Computed values

crystal; space group; case; functional; remark; result
InBr; Cmcm; on the lattice of InI; HSE06 hybrid DFT; -; "mean distance to the closest neighbouring atom 2.939 Å; average Br-site bond length (5 nearest neighbors) 3.367 Å"
lithium hexafluoroarsenate(V) (LiAsF6); Fm-3m, no. 225; -; HSE06 hybrid DFT; -; theoretical minimum vertical band gap 8.055 eV
Sr3Sc4O9; R-3; -; EV93; -; effective mass of electrons 1.36 m0
Br6 Ca1 Mg1 Tl2; R-3, no. 148; -; r2SCAN meta-GGA; -; "hole effective mass (harmonic mean over directions) 2.638 m0; G_H 5.38 GPa; VRH Young's modulus 15.03 GPa; C11 38.78 GPa; C12 25.51 GPa; C13 16.14 GPa"
B1 Ga5 In1 N7; R3m, no. 160; -; HSE06 hybrid DFT; -; V/N 11.1 Å^3/atom
Cd1 Mn2 O6 Ti1; R3, no. 146; -; HSE06 hybrid DFT; -; "mass density 5.556 g/cm3; mean distance to the closest neighbouring atom 1.941 Å; a 5.115 Å; lattice parameter c 14.49 Å; average Ti-site bond length (6 nearest neighbors) 1.965 Å"
Sc4SiGeS2; I-4m2; -; HSE06 hybrid DFT; without LO-TO splitting; highest optical phonon frequency at Γ 341 cm^-1
TiPS; P4/nmm; on the lattice of ZrPS; PBEsol+DMFT; -; "largest local d moment surviving at long times in the paramagnet 0.135 Bohr magnetons; maximum instantaneous local moment of a d shell 1.546 Bohr magnetons; quasiparticle mass renormalisation 1.154"
S8 Sc3 Y1; P1, no. 1; -; r2SCAN meta-GGA; -; "mass density 3.241 g/cm3; mean distance to the closest neighbouring atom 2.421 Å; a 4.764 Å; b lattice parameter 7.459 Å; lattice parameter c 8.145 Å; mean Y–neighbor distance (7 nearest neighbors) 2.766 Å"
Ba1 Cu2 Ga1 S4; I-42m, no. 121; -; r2SCAN meta-GGA; -; "a 6.406 Å; lattice parameter c 8.226 Å; mass density 4.549 g/cm3; mean distance to the closest neighbouring atom 2.410 Å"
As2 Ca1 Cd2; P-3m1, no. 164; -; PET-MAD-S 1.6 (machine-learned potential); -; formation energy per atom -0.75 eV atom⁻¹
GaAl4N3As2; R3m; -; MACE-MPA-0 (machine-learned potential); without LO-TO splitting; highest optical phonon frequency at Γ 748 cm^-1
Ge4 N8 Si1 Zr1; R3m, no. 160; -; HSE06 hybrid DFT; -; theoretical electronic band gap 2.71 eV
H1 Sb1 Sr1 Zn1; P3m1, no. 156; -; DFT (PBEsol); -; V/N 20.4 Å^3/atom
Cr1 V7; I4/mmm, no. 139; (001) in-plane biaxial strain of -1.5%; PET-MAD-S 1.6 (machine-learned potential); without LO-TO splitting; highest optical phonon frequency at Γ 264 cm^-1
Pd1 Ti2 W1; P4/mmm, no. 123; -; HSE06 hybrid DFT; -; V/N 15.7 Å^3/atom
CuHg2InTeS3; P1; -; r2SCAN meta-GGA; without LO-TO splitting; highest optical phonon frequency at Γ 299 cm^-1
indium(II) selenide (InSe); F-43m, no. 216; -; PBEsol+D3; -; "average DOS within approximately ±0.2 eV of the Fermi level 0.558 states/eV per atom; ⟨v_F⟩ 5.051 10⁵ m/s"
Al1 C2 Ge1 Mo4; P-6m2, no. 187; -; r2SCAN meta-GGA; -; electrical resistivity at 300 K 41.6 μΩ-cm
Ba4 O8 Si1 Sn1; Pm, no. 6; -; r2SCAN+D3(BJ)-ATM; doubtful; hole effective mass (harmonic mean over directions) 4.750 m0
O3 Ra2 Rb2; C2/m, no. 12; -; PET-MAD-S 1.6 (machine-learned potential); -; "G_H 10.94 GPa; VRH Young's modulus 29.29 GPa; Hill-averaged Poisson ratio 0.339; aggregate compressional wave velocity V_P 2.778 km s⁻¹; v_t (polycrystal) 1.371 km s⁻¹; Debye temperature from elastic wave velocities 152.1 K"
Ag1 Sc1 Te2; R3m, no. 160; -; LDA (VWN); doubtful: the gap is so narrow that the bands may be crossed or inverted; theoretical electronic band gap 0.12 eV
Al1 As3 In3 P1; R3m, no. 160; under uniaxial strain of -1.5% in the [1-100] direction; HSE06 hybrid DFT; -; mean transverse strain ε_trans 0.400 %
Cl1 F5 Ti1 Zr1; I4mm, no. 107; -; r2SCAN meta-GGA; not the ground state; net spin moment 0.25 Bohr magnetons per atom
In2 Ir2 Mg1 Y1; P-3m1, no. 164; -; HSE06 hybrid DFT; -; incompressibility 104 GPa
Al2In2N2PAs; Pmm2; -; HSE06 hybrid DFT; -; softest optical mode frequency at q = 0 (negative if unstable) 88.99 cm^-1
Ge1 In4 P2 S1; I-42m, no. 121; -; r2SCAN meta-GGA; -; V/N 26.7 Å^3/atom
In2 N4 Sc1 Y1; P2/m, no. 10; (001) in-plane biaxial strain of +2.4%; r2SCAN0; -; theoretical electronic band gap 3.47 eV
Al6 Ga4 Ta1 Zr1; I-42m, no. 121; -; DFT (PBEsol); -; "average DOS within approximately ±0.4 eV of the Fermi level 0.395 states/eV per atom; highest Gamma-point phonon wavenumber of the calculated cell 361.2 cm^-1"
C1 O1 Se1; R3m, no. 160; fixed COS cell; HSE06+BSE; -; "binding energy of the first direct exciton 3.089 eV; energy of the lowest optically active exciton 4.245 eV"
B4 Ga3 P7; I-4m2, no. 119; (100) in-plane biaxial strain of -1%; MACE-MPA-0 (machine-learned potential); without LO-TO splitting; highest optical phonon frequency at Γ 518 cm^-1
O4 Pb1 Sr3; Amm2, no. 38; -; rVV10; -; effective mass of electrons 0.60 m0